Simulation summary

[DFT (PBEsol)] MgFeO2 (space group R-3m), -1.6% (0001) biaxial strain: lattice parameter along the a axis = 2.908 Å, c lattice constant = 15.21 Å, crystallographic density Dx = 5.019 g cm⁻³, nearest-neighbor distance averaged over all atoms = 2.083 Å, minimum distance from Mg to its nearest neighbors = 2.062 Å, longest center-to-vertex distance in the Mg coordination polyhedron = 2.062 Å